DFT results

(1̄11)-oriented monoclinic ZrO₂ after surface hydroxylation (4.5 × 10¹⁴ OH/cm² in bridging sites), surface Zr atom (bonded to 6 O, and to Cl of the adsorbate; 1.7 Å below the adsorbate-free surface's top heavy atom; one of 2 alike) beside intact adsorbed SiCl4, coverage 0.75 per nm² | r²SCAN ΔSCF on r²SCAN+rVV10 geometries (remark: its lab check passed, but had no case like this; partly dissociated, with a bond stretched by over 18%; a bond of the surface opens; less sure for a transition metal in a compound) | core-level Zr 3d5/2 binding-energy shift (relative to the substrate's own line): 0.18 eV | initial-state part of the Zr 3d5/2 shift (relative to the substrate's own line): 0.15 eV | final-state (screening) part of the Zr 3d5/2 shift (relative to the substrate's own line): 0.03 eV